Computed values

Calculations on ZrNb5 (space group Cmmm) with DFT (r2SCAN) yield a ρλ along the worst axis of 6.54 ×10⁻¹⁶ Ω m².
With DFT (r2SCAN), we obtain for intermetallic CaNb$_{2}$Ga$_{4}$ (space group I4/mmm) a ρλ along the worst axis of 18.1 ×10⁻¹⁶ Ω m².
Calculations on intermetallic Sc$_{5}$AuAl$_{4}$ (space group P4/mmm) with DFT (r2SCAN) yield a ρλ along the worst axis of 72.3 ×10⁻¹⁶ Ω m².
Calculations on La3GaAl3 (space group C2/m) with DFT (r2SCAN) yield a ρλ along the worst axis of 57.9 ×10⁻¹⁶ Ω m² and a transport spin polarisation of 20 %.
Calculations on MgMnB$_{4}$ (magnesium manganese boride) (space group Pbam) with DFT (r2SCAN) yield a ρλ along the worst axis of 153 ×10⁻¹⁶ Ω m².
Calculations on intermetallic Y$_{2}$Ru$_{2}$Al (space group Immm) with DFT (r2SCAN) yield a ρλ along the worst axis of 21.7 ×10⁻¹⁶ Ω m².
Calculations on intermetallic Ga$_{13}$Sn$_{3}$ (space group Amm2) with DFT (r2SCAN) yield a ρλ along the worst axis of 12.0 ×10⁻¹⁶ Ω m².
With DFT (r2SCAN), we obtain for Hf2Cu5Zn5 (space group Pmmm) a ρλ along the worst axis of 25.0 ×10⁻¹⁶ Ω m².
With DFT (r2SCAN), we obtain for Y$_{5}$RuSi$_{2}$ (yttrium ruthenium silicide) (space group Pbam) a ρλ along the worst axis of 39.5 ×10⁻¹⁶ Ω m² and a transport spin polarisation of 21 %.
With DFT (r2SCAN), we obtain for intermetallic LaRhCuAl$_{5}$ (space group Imm2) a ρλ along the worst axis of 20.9 ×10⁻¹⁶ Ω m².
Calculations on MgZr2Co2 (space group P4/mbm) with DFT (r2SCAN) yield a ρλ along the worst axis of 21.0 ×10⁻¹⁶ Ω m².
With DFT (r2SCAN), we obtain for Ba$_{3}$Ag$_{4}$Ge$_{4}$ (barium silver germanide) (space group Immm) a ρλ along the worst axis of 30.6 ×10⁻¹⁶ Ω m².